Computed values

[r2SCAN+rVV10] 2D Ga2S3 monolayer of the α-In2Se3 structure type, at +2% biaxial strain, uniform polarization reversal at fixed lattice, starting with the fourfold metal below and sixfold above, s is the path length over all atoms (remark: not checked against measurements): energy relative to the start at s = 0.31 Å = 6.6 meV per 5-atom cell, energy relative to the start at s = 0.73 Å = 26.5 meV per 5-atom cell, energy relative to the start at s = 1.01 Å = 40.1 meV per 5-atom cell, energy relative to the start at s = 1.34 Å = 48.4 meV per 5-atom cell, energy relative to the start at s = 1.64 Å = 52.3 meV per 5-atom cell, energy relative to the start at s = 2.01 Å = 53.1 meV per 5-atom cell